First-principles data

Calculations on the ligand transfer F* + HCl → Cl* + HF, which hands Cl to a top La atom (originally bonded to 9 F) on (0001) surface of LaF3 (cell area 1.33 nm²) with transition-state theory on ωB97M-V//r²SCAN+rVV10 (remark: r2SCAN+rVV10 missed its lab check on barriers; the products lie above the transition state) yield a log10 r (r in s⁻¹ per free site) from the gas phase at 1 Torr, 350 °C of 4.6, a log10(k/s⁻¹) from the adsorbed state at 150 °C of 10.1, a log10(k/s⁻¹) from the adsorbed state at 250 °C of 10.5 and a log10(k/s⁻¹) from the adsorbed state at 350 °C of 10.8.
Calculations on the etch step *ZnF + HF(g) → *ZnF-F + H (on 1 O) (HF splitting its H-F bond) on fluorinated wurtzite ZnO(0001), with 5.6 bridging F per nm² (reactant geometry around one O of the site: r(O-Zn) = 1.93, 1.93, 1.93, 1.98 Å, in-plane cell area 1.08 nm²) with transition-state theory on rev-vdW-DF2//r²SCAN+rVV10 (remark: not checked against measurements; a barrierless path may exist; the polar slab has an unscreened field) yield a log₁₀ of the barrier-crossing rate (s⁻¹ per free site) from the gas phase at 250 °C and 1 Torr of -0.5, a log₁₀ of the barrier-crossing rate (s⁻¹ per free site) from the gas phase at 600 °C and 1 Torr of 0.9, a log10(k/s⁻¹) for barrier crossing from the adsorbed state at 25 °C of -7.7, a log10(k/s⁻¹) for barrier crossing from the adsorbed state at 250 °C of 1.2 and a log10(k/s⁻¹) for barrier crossing from the adsorbed state at 600 °C of 6.0.
With transition-state theory on r²SCAN+rVV10, we obtain for the ligand transfer F* + SiHCl(CH3)2 → Cl* + SiHF(CH3)2, which hands Cl to a top Zr atom (originally bonded to 6 F) on β-ZrF4(100) (1.54 nm² cell) (remark: this method missed its lab check on barriers) a log10 r (r in s⁻¹ per free site) from the gas phase at 1 Torr, 150 °C of -0.3, a log10 r (r in s⁻¹ per free site) from the gas phase at 1 Torr, 250 °C of -0.3, a log10 r (r in s⁻¹ per free site) from the gas phase at 1 Torr, 350 °C of -0.2, a log10(k/s⁻¹) from the adsorbed state at 150 °C of 1.4, a log10(k/s⁻¹) from the adsorbed state at 250 °C of 3.4 and a log10(k/s⁻¹) from the adsorbed state at 350 °C of 4.7.
Calculations on the etch step (*O)2SiF2 + HF(g) → (*O)SiF3 + *OH (HF breaking the Si-O back bond; once the site has reacted with 1 HF) on a-SiO2, surface OH number density = 4.1 per nm² (initial bond lengths at one Si site: Si–F 1.57 and 1.58 Å, Si–O 1.59 and 1.61 Å, cell area 1.45 nm²) with transition-state theory on rev-vdW-DF2//r²SCAN+rVV10 (remark: r2SCAN+rVV10 missed its lab check on barriers; one patch of a glass that a learned potential made; one site of one small amorphous model; the surface is metastable, as it has a lower form) yield a log10 r (r in s⁻¹ per free site) from the gas phase at 1 Torr, 25 °C of -9.1, a log10 r (r in s⁻¹ per free site) from the gas phase at 1 Torr, 250 °C of -4.1, a log10 r (r in s⁻¹ per free site) from the gas phase at 1 Torr, 600 °C of -1.4, a log10(k/s⁻¹) from the adsorbed state at 25 °C of -8.6, a log10(k/s⁻¹) from the adsorbed state at 250 °C of 0.4 and a log10(k/s⁻¹) from the adsorbed state at 600 °C of 5.2.
Calculations on the reaction SiHCl3(g) → SiCl3* + H* (dissociative adsorption) at the two atoms of the upper terrace's last dimer (bare Si and bare Si) on clean Si(001)-2×1 with rebonded SB steps (4.73 nm² cell) with transition-state theory on r²SCAN+rVV10 (remark: this method missed its lab check on barriers; the steps were kept buckled, though a level form with spins is lower in some methods) yield a log10 r (r in s⁻¹ per free site), from the gas phase at 1 Torr and 400 °C of 0.6, a log10 r (r in s⁻¹ per free site), from the gas phase at 1 Torr and 600 °C of 0.8, a log10 r (r in s⁻¹ per free site), from the gas phase at 1 Torr and 800 °C of 1.0, a log10 r (r in s⁻¹ per free site), from the gas phase at 1 Torr and 1000 °C of 1.1, a log10(k/s⁻¹) from the adsorbed state at 400 °C of 8.6 and a log10(k/s⁻¹) from the adsorbed state at 600 °C of 9.4.
With transition-state theory on HSE06-D3(BJ)//r²SCAN+rVV10, we obtain for the etch step *HfF4 + HCl(g) → *HfF4-Cl + H (on 1 O) (HCl splitting its H-Cl bond) on fluorinated monoclinic HfO2(-111) surface at a F coverage of 18.3 nm⁻² (bonded neighbors of one Hf in the initial state: O (1.96, 1.98, 2.22 Å), F (2.01, 2.05, 2.14, 2.34 Å), lateral cell area 1.31 nm²) (remark: not checked against measurements; the surface is metastable, as it has a lower form) a log10 r (r in s⁻¹ per free site) from the gas phase at 1 Torr, 25 °C of -10.4, a log10 r (r in s⁻¹ per free site) from the gas phase at 1 Torr, 250 °C of -5.1, a log10 r (r in s⁻¹ per free site) from the gas phase at 1 Torr, 600 °C of -2.1, a log10(k/s⁻¹) from the adsorbed state at 25 °C of -6.8, a log10(k/s⁻¹) from the adsorbed state at 250 °C of 1.3 and a log10(k/s⁻¹) from the adsorbed state at 600 °C of 5.6.
With transition-state theory on RPBE//r²SCAN+rVV10, we obtain for the reaction Si-H* + ZrCl4 → Si-ZrCl3* + HCl (ligand exchange on a hydrogen-ended surface) on Si0.5Ge0.5(100)-(2×1):H surface (one H per dimer atom) (surface supercell of 1.22 nm²) (remark: not checked against measurements; one random arrangement of the alloy; the products lie above the transition state) a log10 r (r in s⁻¹ per free site), from the gas phase at 1 Torr and 100 °C of -27.3, a log10 r (r in s⁻¹ per free site), from the gas phase at 1 Torr and 200 °C of -21.1, a log10 r (r in s⁻¹ per free site), from the gas phase at 1 Torr and 300 °C of -17.0 and a log10 r (r in s⁻¹ per free site), from the gas phase at 1 Torr and 400 °C of -14.1.
Calculations on the reaction In(CH3)3(g) + NH2* → NH(In(CH3)2)* + CH4(g) (exchange with a surface group; the two bonds swap partners) at a surface Ga atom on otherwise clean GaN(10-10) surface (neighbouring N site occupied by H, cell area 1.32 nm²) with transition-state theory on ωB97M-V//r²SCAN+rVV10 (remark: not checked against measurements; a lower path may exist; other bonds change too) yield a log10 r (r in s⁻¹ per free site), from the gas phase at 1 Torr and 700 °C of -2.2, a log10 r (r in s⁻¹ per free site), from the gas phase at 1 Torr and 900 °C of -1.9 and a log10 r (r in s⁻¹ per free site), from the gas phase at 1 Torr and 1100 °C of -1.7.